Calculated properties

Crystal & Symmetry & Method & Maximum spin magnetic moment on a single atom [μB] \\
\hline
Al3B2Cr2Ru2 & P4/mmm & PBE & 1.590 \\